Simulation summary

## MnAlO3 [R-3]
PBEsol+DMFT results
remark: not the ground state
largest long-lived d-shell local moment in the paramagnetic state: 3.893 Bohr magnetons
largest instantaneous d-shell magnetic moment: 3.968 Bohr magnetons